With rev-vdW-DF2, we obtain for the BH2N(C(CH3)(NCH3))(CH3) surface species on ruthenium (0001) a shortest bond from adsorbate B to surface Ru of 2.18 Å, a shortest bond from adsorbate H to surface Ru of 1.77 Å, a shortest bond from adsorbate N to surface Ru of 2.14 Å, a shortest bond from adsorbate C to surface Ru of 2.15 Å, a longest B-H bond length within the adsorbate of 1.35 Å and a B-N bond length within the adsorbate of 1.50 Å.